Crystal & Symmetry & Case & Theory & Result \\
\hline
CaNi3 & R-3m & (10-11) surface & r2SCAN meta-GGA & vacuum work function 2.87 eV \\
yttrium orthochromite & Pnma & - & HSE06 hybrid DFT & calculated E$_g$^dir 4.51 eV; calculated E$_{gap}$ with SO coupling 4.42 eV \\
lutetium manganese oxide (Lu$_2$Mn$_2$O$_7$) & Fd$\bar{3}$m & - & r²SCAN+U & bulk elastic modulus 216 GPa \\
thallium phosphide (Tl$_3$P$_{11}$) & Pbcn & - & r2SCAN meta-GGA & average volume per atom 27.4 Å³ per atom \\